bismuth telluride (Bi2Te3) (#166) by PBE+D3(BJ) -> calculated band gap 0.22 eV [experiment: band gap 0.13 eV (trigonal)]
CoFe(110) surface (#221), 11.6 Å thin film by DFT-PBEsol (remark: doubtful) -> calculated band gap 0.00 eV [experiment: bulk CoFe (phase not stated): band gap 0 eV (metallic, no gap)]